DFT results

transition-state theory on rev-vdW-DF2//r2SCAN+rVV10 (no better than guessing on published processes) predicts that the initial uptake of MoCl5 after the inhibitor trimethoxy(propyl)silane (100 Pa; a layer with a one-molecule gap in each cell wherever it stays) on clean Cu(111) surface versus an a-SiO<sub>2</sub> surface with 4.1 OH groups per nm² (precursor at 10 Pa) (remark: this method missed its lab check on sticking probabilities; first steps on ideal surfaces, not a film's selectivity; one patch of a glass that a learned potential made; the slab has a lower form; this approach missed its lab check on selectivity; uptake on Cu(111) may be too high; uptake on SiO2 may be too low) has a log10 of the uptake rate ratio of Cu(111) to SiO<sub>2</sub> at 250 °C of 2.0, a log10 of the uptake rate ratio of Cu(111) to SiO<sub>2</sub> at 400 °C of 2.5 and a log10 of the uptake rate ratio of Cu(111) to SiO<sub>2</sub> at 550 °C of 1.9.